Simulation summary

Within r²SCAN, Al3B8 (space group Cmmm, No. 65) is found to have a net magnetization of 0.00 μ_B/atom.
Sc3O2N (space group P-3m1) was studied in r²SCAN, where its net magnetization equals 0.00 μ_B/atom.